Simulation summary

Compound & Method & Stretched C-Br bond length in the TS geometry (bond breaking) [Å] & TS imaginary mode frequency with a frozen slab (absolute value) [cm⁻¹] & net QTAIM charge on the adsorbate in the transition state [e] \\
\hline
formation of CH$_{3}$* and Br* from adsorbed CH$_{3}$Br on (010)-oriented ScSi with Sc/Si surface termination (Miller indices for c < a < b) & rev-vdW-DF2 & 2.29 & 243 & -0.46 \\